DFT results

| Crystal | System | Theory | Remark | ΔE<sub>seg</sub> for the lowest-energy segregation site, bulk TiSi<sub>2</sub> substitutional reference (negative = attractive) [eV] |
|---|---|---|---|---|
| C54 TiSi<sub>2</sub> with Ta substituted on Si sites at the (113) twin boundary | A = 0.72 nm² per solute, unit cell set with c > b > a | RPBE | not checked against measurements | -1.85 |